1. CdAlGaSe4 (space group C2): r2SCAN mean distance from Al to its 4 nearest neighbours 2.400 Å
2. AgIn (space group Pm): r2SCAN mean distance from Ag to its 10 nearest neighbours 2.990 Å
3. Pt3S2Se4 (space group C2/m), neutral sulfur-on-platinum antisite (S_Pt) (site 2 of 2), 27-atom cell, chemical potentials of the pure elements: PBE (remark: doubtful: it includes the strain energy of another functional's geometry) formation energy 1.96 eV
4. Zn7S4Se2Te (space group R3m): mBJ theoretical widest gap near the Fermi level 1.532 eV, theoretical gap between filled and empty levels 1.532 eV
5. SnGe3Si4C8 (space group R3m): AM05 (remark: doubtful: it includes the strain energy of another functional's geometry) energy of mixing from SnSiC2 and GeSiC2 in the R3m structure 16.97 meV/atom
6. MgZn5O6 (space group P3m1), neutral O vacancy (site 4 of 6), 36-atom cell, from the pure elements: PBE (remark: doubtful: it includes the strain energy of another functional's geometry) formation energy 3.36 eV
7. Ga4TeSeS2 (space group Cm), 2D sheet, layer number N = 1: PBEsol+D3(BJ) (remark: doubtful) electron affinity 4.08 eV
8. R-manganese(IV) oxide(001) surface, film thickness 9.2 Å: PBEsol (remark: not the ground state) largest spin moment on one atom 2.788 μB
9. Ge2Sb2Se5, 2D sheet: r2SCAN ionization energy 5.32 eV
10. CsMnSb (space group P4/nmm), neutral manganese self-interstitial (Mn_i), 24-atom cell, chemical potentials of the pure elements: MACE-MPA-0 (machine-learned potential) formation energy 1.38 eV
11. Ga2S2Te (space group I4_1md), neutral gallium-on-tellurium antisite (Ga_Te), 30-atom host supercell: PBEsol net spin moment of the cell 1 μB, largest spin moment on one atom 0.188 μB
12. indium monochloride (InCl) (space group Cmcm), (100) surface, film thickness 6.4 Å: PBEsol ionization energy 5.13 eV